Task: estimate the r2SCAN result for WMn2Ni9 in P4/mmm.
Answer: relative change in magnetic moment per unit volumetric strain, (dM/M)/(dV/V) 0.58 and bulk modulus B 208 GPa

Q: What does r2SCAN give for Tl2CdRuO6 in R3?
A: The Ru atomic magnetic moment μ(Ru) is 1.24 μ_B.

Q: What does r2SCAN give for PdAu2Sn3 in R-3c?
A: The ⟨V_Bader⟩(Pd) is 20.2 Å3, the ⟨V_Bader⟩(Au) is 23.3 Å3 and the ⟨V_Bader⟩(Sn) is 21.4 Å3.

Task: estimate the r2SCAN+U result for CrV(PO4)2 in P1.
Answer: effective density of states for holes at T = 300 K 8.3e+20 per cm³, E(VB) − E(VB−1) in the spin channel of the valence-band maximum 0.06 eV and separation of the valence-band edges of the two spin channels 0.06 eV

Q: What does r2SCAN shifted to the HSE06 gap give for RbUSbO6 in Imma?
A: The photon energy hν at the 1 per micron onset of direct absorption is 4.13 eV, the calculated E_onset − E_g is 0.80 eV, the photon energy hν at the 10 per micron onset of direct absorption is 4.30 eV, the direct optical absorption coefficient α at λ = 589 nm is 0.00 per μm and the theoretical maximum power conversion efficiency of a 0.5 μm thick solar cell from direct absorption is 0.1 %.

Task: estimate the r2SCAN+rVV10 result for NaPbIn2Br5 in Cmc21.
Answer: number of 6s electrons per lead atom in filled states 2.0, occupied Pb 6s band centre relative to the VBM -7.40 eV, number of 6p electrons per lead atom in filled states 1.4, number of 5s electrons per indium atom in filled states 1.9, occupied In 5s band centre relative to the VBM -2.53 eV and number of 5p electrons per indium atom in filled states 0.9

Task: estimate the r2SCAN result for ScZrFeCu in F-43m.
Answer: bulk modulus B 102 GPa

Q: What does r2SCAN+rVV10 give for Rb2Tb2PuS6 in C2/m?
A: The mean atomic volume is 29.4 Å³/atom.

Q: What does r2SCAN+U give for Mg2CrWO6 in P1?
A: The hole mass along an axis tilted 7° from [10−1] is 1.4 m0, the hole effective mass m_h* at 12° from the b* axis is 6.9 m0 and the hole mass along an axis tilted 9° from [111] is 45 m0.

Q: What does r2SCAN give for Sc6Pd5Cu in Immm?
A: The modulus of rigidity is 39.0 GPa, the elastic modulus is 105 GPa, the Poisson ratio is 0.35, the calculated density is 6.75 g cm⁻³, the bulk modulus B is 117 GPa and the universal elastic anisotropy (A_U) is 0.14.

Task: estimate the r2SCAN result for Zr3TiZn2 in P4/mmm.
Answer: plasma energy ħω_p 2.59 eV, rms Fermi velocity ⟨v_F²⟩^(1/2) 2.61 ×10⁵ m/s, ρ_0 × λ 20.3 ×10⁻¹⁶ Ω m², lowest Drude plasma frequency 2.03 eV, maximum Drude plasma frequency 2.83 eV and resistivity scaling figure of merit ρλ for the best axis 17.3 ×10⁻¹⁶ Ω m²

Q: What does r2SCAN+rVV10 shifted to the HSE06 gap give for TlAgCa2Br6 in R3?
A: The photon energy hν at the 1 per micron onset of direct absorption is 4.47 eV, the calculated E_onset − E_g is 0.08 eV, the photon energy hν at the 10 per micron onset of direct absorption is 4.88 eV, the direct optical absorption coefficient α at λ = 589 nm is 0.00 per μm and the theoretical maximum power conversion efficiency of a 0.5 μm thick solar cell from direct absorption is 0.0 %.

Q: What does r2SCAN+U give for Ag2Ni3F8 in C2/m?
A: The effective density of states for holes at T = 300 K is 6.3e+20 per cm³, the E(VB) − E(VB−1) in the spin channel of the valence-band maximum is 0.00 eV and the separation of the valence-band edges of the two spin channels is 0.07 eV.

Q: What does r2SCAN+rVV10 give for RbNaMgCl4 in P21/m?
A: The mean atomic volume is 27.8 Å³/atom.

Q: What does r2SCAN give for ScHfIrPt in F-43m?
A: The absorptive part of the interband relative permittivity at 0.5 eV is 93, the absorptive part of the interband relative permittivity at 0.75 eV is 23, the absorptive part of the interband relative permittivity at 1 eV is 12, the absorptive part of the interband relative permittivity at 1.25 eV is 11, the absorptive part of the interband relative permittivity at 1.5 eV is 10 and the absorptive part of the interband relative permittivity at 2 eV is 5.2.

Task: estimate the r2SCAN+rVV10 result for ScAlSe3 in Ama2.
Answer: V_zz(Sc) 1.02 ×10²¹ V/m², EFG asymmetry (Sc) 0.75, size of the Sc NMR quadrupolar coupling C_Q 5.45 MHz, highest zero-field quadrupole resonance frequency of the Sc nuclei 1.10 MHz, V_zz(Al) 1.03 ×10²¹ V/m² and EFG asymmetry (Al) 0.70